| Crystal | Symmetry | Case | measured | Theory | Remark | Result |
|---|---|---|---|---|---|---|
| tetragonal IrNiPb₄ | P4/mmm | - | - | GGA-PBEsol | without LO-TO splitting | maximum zone-center phonon frequency (no LO-TO splitting) 130 1/cm |
| tetragonal Hf₂Sb₃Sn | P4̄m2 | - | - | HSE06 | - | cell volume per atom 23.6 Å^3/atom |
| orthorhombic Co₄NiRu₃ | C222 | - | - | PET-OMat-S (machine-learned potential) | - | bulk modulus B_0 176 GPa |
| tetragonal CuGaMg₂Se₄ | I4̄2m | - | - | PET-OMAD-S (machine-learned potential) | - | Voigt–Reuss–Hill shear modulus 19.58 GPa; polycrystalline Young's modulus (Hill) 52.48 GPa; elastic tensor component C11 69.89 GPa; elastic tensor component C12 46.09 GPa; elastic tensor component C13 46.67 GPa; elastic tensor component C33 73.52 GPa |
| monoclinic Br₅K₂Sb | C2 | - | - | MACE-MPA-0 (machine-learned potential) | - | formation energy -1.36 eV/atom |
| monoclinic ClI₃PbTl₂ | Cm | - | - | GGA-PBEsol | - | average distance from I to its 4 nearest neighbors 3.356 Å; average distance from Cl to its 4 nearest neighbors 3.021 Å |
| B4 OZn | - | (101̄0)-plane biaxial strain: +1.6%, cell clamped out of plane | unstrained OZn (wurtzite, P63mc): band gap = 3.2 eV | HSE06 | - | calculated lowest direct bandgap 2.234 eV |
| CsAgC2 | P42/mmc | - | - | GGA-PBEsol | - | calculated lowest direct bandgap 2.323 eV |